In experiments on Si3N4 (amorphous), the electron mass is 0.5 m_e (film, approximate value).
Task: estimate the GFN1-xTB (tight binding) result for alpha-silicon nitride (P31c) (-0.5% (0001) biaxial strain).
Answer: m_e* 0.91 m_e

Q: What does DFT-PBEsol give for Hf2V2CN3 (C2/m)?
A: The mean atomic volume is 10.2 Å³ per atom.